the surface reaction ZrCl$_4$* + AlI$_2$* → AlClI$_2$* + ZrCl$_3$* on an Al-terminated (110) slab of D0_23 ZrAl$_3$ was studied in r2SCAN+rVV10//rev-vdW-DF2 (remark: this method puts whole depositions too far uphill), where its ΔE$_{rxn}$ (species adsorbed separately) equals 0.61 eV.

Within r2SCAN+rVV10//rev-vdW-DF2, the reaction CHC* → C2* + H* on Ru(10-15) precovered with 8.9 O per nm² (1.35 nm² cell) (remark: not checked against measurements; the layer rearranges into a higher form than its reference, and a lower one may exist; the search may have missed a lower arrangement of the layer) is found to have a ΔE$_{rxn}$ (species adsorbed separately) of 0.64 eV.

Within RPBE//rev-vdW-DF2, the reaction Ti(N(CH3)2)2Cl2* + SiH3* → Ti(N(CH3)2)2Cl* + SiH3Cl* on Si-terminated C49-TiSi2(021) (axes a < c < b) (remark: this method puts whole depositions too far uphill) is found to have a ΔE$_{rxn}$ (species adsorbed separately) of 0.68 eV.

Within HSE06-D3(BJ)//r2SCAN+rVV10, the reaction SiH2CH3* → SiH(CH3)* + H* (decomposition of an adsorbed fragment; the group's H moves to a surface Ge atom that is bonded to its site, and its Si atom bonds to a surface Ge atom that is bonded to its site) at neighbouring atoms of two dimers in one row (Ge-SiH2CH3 and Ge-H) on otherwise unpassivated Ge(001)-(2×1) (surface supercell of 2.56 nm²) (remark: not checked against measurements; a state with two lone dangling bonds may have a lower, spin-polarized form; the reference surface relaxed to a lower form) is found to have a reaction energy (ΔE$_{rxn}$) of 0.19 eV.

Within RPBE//r2SCAN+rVV10, the etch step (*O)2SiF2 + CF2(g) → (*O)SiF2-CF2-*O (CF2 inserting into the Si-O back bond; once the site has reacted with 1 HF) on a-SiO$_2$ with a surface fluorine concentration of 4.1 at./nm² (site with one Si initially coordinated to two F (1.56, 1.57 Å) and two O (1.60, 1.60 Å), cleavage of its 1.60 Å bond, 1.45 nm² surface cell) (remark: not checked against measurements; an adsorbed atom ends beneath the surface; one patch of a glass that a learned potential made; one site of one small amorphous model; the surface is metastable, as it has a lower form) is found to have a net energy change from non-interacting reactants to product at the preferred site among those tested of -0.40 eV.

The etch step *TaO + *F → TaOF(g) (the Ta is an adatom, and takes F from the terrace) on Ta(110) with 0.8 F per nm² on its terrace (1.23 nm² cell) was studied in rev-vdW-DF2//r2SCAN+rVV10 (remark: not checked against measurements; its electronic state is in doubt), where its ΔE$_{rxn}$ (to separated products) equals 4.99 eV, its energy change of the surface reaction up to the adsorbed products, without desorption equals -0.44 eV and its ΔE$_r$ to the lowest-energy adsorbed product found equals -0.60 eV.

the reaction cyclo[C(CH3)(CHC(CH3)(O))OSi]* → SiOC(CH3)(CHC(CH3)(O))* on Rh(100) was studied in optB88-vdW//rev-vdW-DF2 (remark: not checked against measurements), where its ΔE$_{rxn}$ (species adsorbed separately) equals 0.44 eV.

Within rev-vdW-DF2 on r2SCAN+rVV10 geometries, the reaction Na-O + H2 → Na-H + H-O of one molecule with one Na-O bond in amorphous phase of Na$_2$Si$_2$O$_5$ (at one 2.34 Å bond picked for a low transition state and for a low product, with the attacked Na bonded to 4 O, and the leaving O to 1 Si and 3 Na at angles of 101°, 104° and 135° to the bond) (remark: the same calculation in r2SCAN+rVV10 missed its lab check on reaction energies; a learned potential made the glass; other bonds change too; the search is unsure in glasses with a metal; the attacked bond doesn't fully break) is found to have a reaction energy ΔE referenced to the isolated molecule and the bare glass, negative if favorable of 0.54 eV.